Simulation summary

orthorhombic TiFeNiIr [Pmmm] / r²SCAN / R(450 nm): 65 % / R(550 nm): 67 % / R(633 nm): 64 % / R(650 nm): 63 %
hexagonal Ti6AuAs2 [P-62m] / r²SCAN / R(450 nm): 51 % / R(550 nm): 52 % / R(633 nm): 59 % / R(650 nm): 60 %
rhombohedral LaMg3Cu8 [R3m] / r²SCAN / R(450 nm): 51 % / R(550 nm): 65 % / R(633 nm): 69 % / R(650 nm): 70 %
orthorhombic La2C [Cmce] / r2SCAN+rVV10 / R(450 nm): 49 % / R(550 nm): 46 % / R(633 nm): 45 % / R(650 nm): 44 %